Calculations on ferruccite (NaBF4) (Cmcm) with HSE06 yield a calculated E_g of 10.25 eV.